{"formula": "Mg2GeSiN4", "sg": "Pc", "xc": "revPBE+D3", "remark": "doubtful: it includes the strain energy of another functional's geometry", "ΔHf [eV atom⁻¹]": -1.07}
{"formula": "Ca3GeS", "sg": "Pnma", "xc": "MACE-MPA-0 (machine-learned potential)", "ΔHf [eV atom⁻¹]": -1.13}
{"formula": "InPN2", "sg": "P3m1", "xc": "MACE-MPA-0 (machine-learned potential)", "ΔHf [eV atom⁻¹]": 0.26}
{"formula": "WMoP2Cl2", "sg": "P-6m2", "xc": "rev-vdW-DF2", "ΔHf [eV atom⁻¹]": -0.09}
{"formula": "Pt3NiGeSi3", "sg": "Pm", "xc": "DFT (PBEsol)", "ΔHf [eV atom⁻¹]": -0.64}
{"formula": "InGa4P3As2", "sg": "R3m", "xc": "AM05", "remark": "doubtful: it includes the strain energy of another functional's geometry", "ΔHf [eV atom⁻¹]": -0.32}
{"formula": "Sr2RuNbO6", "sg": "I4/m", "xc": "DFT (PBE)", "ΔHf [eV atom⁻¹]": -2.45}
{"formula": "In8N5P3", "sg": "P3m1", "xc": "DFT-LDA", "remark": "doubtful: it includes the strain energy of another functional's geometry", "ΔHf [eV atom⁻¹]": -0.02}